Simulation summary

## orthorhombic Sr6Ti3MoO14 (strontium titanium molybdenum oxide) in Pmm2
r²SCAN+U results
total magnetic moment per atom: 0.00 μB per atom

## tetragonal Cr-Ni-Zn compound Cr4Ni15Zn in P4/mmm
DFT (r2SCAN) results
total magnetic moment per atom: 0.36 μB per atom

## orthorhombic Sc-Fe-Ga compound ScFe5Ga7 in Imm2
DFT (r2SCAN) results
total magnetic moment per atom: 0.87 μB per atom

## tetragonal Sc-Mg-Hf compound Sc4Mg5Hf in P4/mmm
DFT (r2SCAN) results
total magnetic moment per atom: 0.00 μB per atom

## orthorhombic V-Ni-Ga compound V2Ni2Ga in Cmmm
DFT (r2SCAN) results
total magnetic moment per atom: 0.00 μB per atom

## La2Si in P-62m
DFT (r2SCAN) results
total magnetic moment per atom: 0.00 μB per atom

## La3Co4Sn4 in I-43m
DFT (r2SCAN) results
total magnetic moment per atom: 0.00 μB per atom

## D03 Fe3Ni
DFT (r2SCAN) results
total magnetic moment per atom: 2.35 μB per atom

## spinel CaFe2O4
r²SCAN+U results
total magnetic moment per atom: 0.00 μB per atom

## CsAgMnTe3 in P21/m
r²SCAN+rVV10 results
total magnetic moment per atom: 0.52 μB per atom

## monoclinic Na2CaCoF6 (sodium calcium cobalt fluoride) in P2_1/c
r²SCAN+U results
total magnetic moment per atom: 0.30 μB per atom

## La3ZnAl in Cmcm
DFT (r2SCAN) results
total magnetic moment per atom: 0.23 μB per atom

## monoclinic Sc2HfTiAs4 (scandium hafnium titanium arsenide) in P2/m
DFT (r2SCAN) results
total magnetic moment per atom: 0.00 μB per atom

## tetragonal Ti-Mn-Al compound TiMnAl2 in P4/mmm
DFT (r2SCAN) results
total magnetic moment per atom: 0.73 μB per atom

## orthorhombic Ti-Zn-Al compound Ti6ZnAl5 in Cmmm
DFT (r2SCAN) results
total magnetic moment per atom: 0.00 μB per atom

## monoclinic C4H6CuO6 in P2_1/c
r²SCAN+rVV10 results
total magnetic moment per atom: 0.06 μB per atom